Calculated properties

LDA (VWN) run on ordered Hf0.5Ti0.5Se2 [P-3m1], Cl_{Se} center (next to 3 Hf), 25% Cl-doped finished: near-Fermi-level density of states (DOS, window half-width ≈ 0.4 eV) = 0.461 states/eV per atom
TPSS run on IrO2 (iridium(IV) oxide) [Pa-3], Nb_{Ir} center, site fraction 1/8 finished: near-Fermi-level density of states (DOS, window half-width ≈ 0.4 eV) = 0.478 states/eV per atom
rev-vdW-DF2 run on TeSe3 [Cmmm] finished: near-Fermi-level density of states (DOS, window half-width ≈ 0.4 eV) = 0.584 states/eV per atom, ΔH_mix from the Cmmm end members Te and Se = -40.15 meV per atom
DFT (PBE) run on Mg5In intermetallic [P-62m], Sn_{In} center, site fraction 1/6 (remark: doubtful) finished: near-Fermi-level density of states (DOS, window half-width ≈ 0.4 eV) = 0.381 states/eV per atom
r²SCAN+D3(BJ) run on WTaSe2Te2 [P3m1], P_{Te} center (next to 3 Ta), site fraction 1/8 (remark: doubtful: the average over energy may be far from the value at the Fermi level itself, and can even change the other way) finished: near-Fermi-level density of states (DOS, window half-width ≈ 0.4 eV) = 0.367 states/eV per atom
DFT (PBE) run on tantalum niobium nitride (TaNb2N3) [P-6m2], neutral C_{i} center, cell size N_atoms = 24 finished: near-Fermi-level density of states (DOS, window half-width ≈ 0.4 eV) = 0.204 states/eV per atom
DFT (PBEsol) run on AgIn3 intermetallic [P6_3/mmc], Ni_{Ag} center, site fraction 1/6 finished: near-Fermi-level density of states (DOS, window half-width ≈ 0.4 eV) = 0.432 states/eV per atom
r2SCAN meta-GGA run on D019 yttrium trialuminide [P6_3/mmc], neutral V_{Al} center, cell size N_atoms = 24 finished: near-Fermi-level density of states (DOS, window half-width ≈ 0.4 eV) = 0.379 states/eV per atom